Calculated properties

With PET-MAD-S 1.6 (machine-learned potential), we obtain for WTa$_{7}$ (Cmmm, orthorhombic) an incompressibility of 145 GPa.